Calculated properties

Formula & Space group & Theory & Result \\
\hline
orthorhombic Ti₂Ni₂Sn & Cmmm, orthorhombic & r²SCAN & interband contribution to ε_2 at 3 eV 18; interband contribution to ε_2 at 5 eV 9.1 \\
tetragonal Ni₅Zn₂AlB₂ & P4/mbm, tetragonal & r²SCAN & interband contribution to ε_2 at 0.5 eV 75; interband contribution to ε_2 at 0.75 eV 55; interband contribution to ε_2 at 1 eV 46; interband contribution to ε_2 at 1.25 eV 32; interband contribution to ε_2 at 1.5 eV 19; interband contribution to ε_2 at 2 eV 12 \\
orthorhombic PdGa₆ & Cmcm, orthorhombic & r²SCAN & interband contribution to ε_2 at 0.5 eV 124; interband contribution to ε_2 at 0.75 eV 87; interband contribution to ε_2 at 1 eV 85; interband contribution to ε_2 at 1.25 eV 64; interband contribution to ε_2 at 1.5 eV 50; interband contribution to ε_2 at 2 eV 30 \\
AlB2-type ytterbium disilicide & - & r²SCAN & interband contribution to ε_2 at 0.5 eV 62; interband contribution to ε_2 at 0.75 eV 59; interband contribution to ε_2 at 1 eV 58; interband contribution to ε_2 at 1.25 eV 50; interband contribution to ε_2 at 1.5 eV 38; interband contribution to ε_2 at 2 eV 26 \\
tetragonal BaPd₂Bi₂ & I4/mmm, tetragonal & r2SCAN+rVV10 & interband contribution to ε_2 at 0.5 eV 13; interband contribution to ε_2 at 0.75 eV 21; interband contribution to ε_2 at 1 eV 12; interband contribution to ε_2 at 1.25 eV 15; interband contribution to ε_2 at 1.5 eV 17; interband contribution to ε_2 at 2 eV 11 \\
monoclinic Th₆Sb₃AsP₂ & C2/m, monoclinic & r2SCAN+rVV10 & interband contribution to ε_2 at 0.5 eV 49; interband contribution to ε_2 at 0.75 eV 30; interband contribution to ε_2 at 1 eV 25; interband contribution to ε_2 at 1.25 eV 18; interband contribution to ε_2 at 1.5 eV 8.9; interband contribution to ε_2 at 2 eV 6.1 \\
tetragonal Sr₃W₂N₆ & I4/mmm, tetragonal & r²SCAN & interband contribution to ε_2 at 0.5 eV 0.10; interband contribution to ε_2 at 0.75 eV 0.08; interband contribution to ε_2 at 1 eV 0.44; interband contribution to ε_2 at 1.25 eV 2.5; interband contribution to ε_2 at 1.5 eV 3.2; interband contribution to ε_2 at 2 eV 3.5 \\
orthorhombic BaSrSnGe & Amm2, orthorhombic & r²SCAN & interband contribution to ε_2 at 0.5 eV 9.0; interband contribution to ε_2 at 0.75 eV 15; interband contribution to ε_2 at 1 eV 6.6; interband contribution to ε_2 at 1.25 eV 5.2; interband contribution to ε_2 at 1.5 eV 4.4; interband contribution to ε_2 at 2 eV 16 \\
monoclinic Ag₅Ga₂Al₂ & C2/m, monoclinic & r²SCAN & interband contribution to ε_2 at 3 eV 9.4; interband contribution to ε_2 at 5 eV 3.2 \\
rhombohedral Y₃Ir₇Ga₂ & R3̄m, rhombohedral & r²SCAN & interband contribution to ε_2 at 0.5 eV 81; interband contribution to ε_2 at 0.75 eV 58; interband contribution to ε_2 at 1 eV 45; interband contribution to ε_2 at 1.25 eV 44; interband contribution to ε_2 at 1.5 eV 47; interband contribution to ε_2 at 2 eV 26 \\
PtCu4Au & Immm & r²SCAN & interband contribution to ε_2 at 0.5 eV 14; interband contribution to ε_2 at 0.75 eV 24; interband contribution to ε_2 at 1 eV 23; interband contribution to ε_2 at 1.25 eV 25; interband contribution to ε_2 at 1.5 eV 29; interband contribution to ε_2 at 2 eV 22 \\
ScCo2Sb & Fm-3m & r²SCAN & interband contribution to ε_2 at 0.5 eV 7.6; interband contribution to ε_2 at 0.75 eV 6.5; interband contribution to ε_2 at 1 eV 4.8; interband contribution to ε_2 at 1.25 eV 5.1; interband contribution to ε_2 at 1.5 eV 9.0; interband contribution to ε_2 at 2 eV 23 \\
CaCuZn3 & Cmcm & r²SCAN & interband contribution to ε_2 at 0.5 eV 78; interband contribution to ε_2 at 0.75 eV 59; interband contribution to ε_2 at 1 eV 29; interband contribution to ε_2 at 1.25 eV 23; interband contribution to ε_2 at 1.5 eV 21; interband contribution to ε_2 at 2 eV 10 \\
hexagonal Ti₆GaP₂ & P6̄2m, hexagonal & r²SCAN & interband contribution to ε_2 at 3 eV 17; interband contribution to ε_2 at 5 eV 7.7 \\
orthorhombic Cu₄AuGe & Imma, orthorhombic & r²SCAN & interband contribution to ε_2 at 0.5 eV 77; interband contribution to ε_2 at 0.75 eV 44; interband contribution to ε_2 at 1 eV 40; interband contribution to ε_2 at 1.25 eV 26; interband contribution to ε_2 at 1.5 eV 19; interband contribution to ε_2 at 2 eV 12 \\
γ-MoC & P-6m2 & r²SCAN & interband contribution to ε_2 at 3 eV 30; interband contribution to ε_2 at 5 eV 11 \\
orthorhombic ZrPdAl₂ & Pnma, orthorhombic & r²SCAN & interband contribution to ε_2 at 0.5 eV 42; interband contribution to ε_2 at 0.75 eV 32; interband contribution to ε_2 at 1 eV 34; interband contribution to ε_2 at 1.25 eV 35; interband contribution to ε_2 at 1.5 eV 33; interband contribution to ε_2 at 2 eV 26 \\
orthorhombic YZn₂ & Imma, orthorhombic & r²SCAN & interband contribution to ε_2 at 3 eV 7.7; interband contribution to ε_2 at 5 eV 8.6 \\
orthorhombic Sr₂GaSnBi & Pmmn, orthorhombic & r2SCAN+rVV10 & interband contribution to ε_2 at 3 eV 13; interband contribution to ε_2 at 5 eV 7.7 \\
hexagonal LaYPd₄Ga₂ & P6̄m2, hexagonal & r²SCAN & interband contribution to ε_2 at 3 eV 9.5; interband contribution to ε_2 at 5 eV 7.5 \\
tetragonal Ca₂PdCu₃Sb₄ & P4̄m2, tetragonal & r²SCAN & interband contribution to ε_2 at 3 eV 14; interband contribution to ε_2 at 5 eV 6.6 \\
monoclinic La₄Ru₂In₅ & P2/m, monoclinic & r²SCAN & interband contribution to ε_2 at 0.5 eV 96; interband contribution to ε_2 at 0.75 eV 59; interband contribution to ε_2 at 1 eV 40; interband contribution to ε_2 at 1.25 eV 31; interband contribution to ε_2 at 1.5 eV 26; interband contribution to ε_2 at 2 eV 17 \\
orthorhombic Ca₅Mg₂In & Pbam, orthorhombic & r²SCAN & interband contribution to ε_2 at 0.5 eV 93; interband contribution to ε_2 at 0.75 eV 56; interband contribution to ε_2 at 1 eV 34; interband contribution to ε_2 at 1.25 eV 18; interband contribution to ε_2 at 1.5 eV 12; interband contribution to ε_2 at 2 eV 7.7 \\
hexagonal YPt₂Ga & P6₃/mmc, hexagonal & r²SCAN & interband contribution to ε_2 at 3 eV 8.6; interband contribution to ε_2 at 5 eV 8.0 \\
Sr8PtN4 & R-3m & r2SCAN+rVV10 & interband contribution to ε_2 at 3 eV 6.7; interband contribution to ε_2 at 5 eV 2.8 \\
tetragonal CaPtAs & I4₁md, tetragonal & r²SCAN & interband contribution to ε_2 at 0.5 eV 48; interband contribution to ε_2 at 0.75 eV 23; interband contribution to ε_2 at 1 eV 19; interband contribution to ε_2 at 1.25 eV 25; interband contribution to ε_2 at 1.5 eV 20; interband contribution to ε_2 at 2 eV 11 \\
hexagonal Ca₃ZnAl₃Si₂ & P6̄2m, hexagonal & r²SCAN & interband contribution to ε_2 at 3 eV 18; interband contribution to ε_2 at 5 eV 5.4 \\
hexagonal Ca₃Mg₃In₂ & P6̄2m, hexagonal & r²SCAN & interband contribution to ε_2 at 3 eV 6.0; interband contribution to ε_2 at 5 eV 3.3 \\
orthorhombic Mg₂In & Pmmn, orthorhombic & r²SCAN & interband contribution to ε_2 at 3 eV 7.5; interband contribution to ε_2 at 5 eV 1.2 \\
Y3Pt2Ga9 & Immm & r²SCAN & interband contribution to ε_2 at 3 eV 18; interband contribution to ε_2 at 5 eV 9.0 \\
tetragonal Sr₂Pt₃CuGe₄ & P4̄m2, tetragonal & r²SCAN & interband contribution to ε_2 at 0.5 eV 56; interband contribution to ε_2 at 0.75 eV 50; interband contribution to ε_2 at 1 eV 36; interband contribution to ε_2 at 1.25 eV 21; interband contribution to ε_2 at 1.5 eV 18; interband contribution to ε_2 at 2 eV 13 \\
monoclinic La₃Ag₄Si₂ & C2/m, monoclinic & r²SCAN & interband contribution to ε_2 at 3 eV 8.1; interband contribution to ε_2 at 5 eV 8.3 \\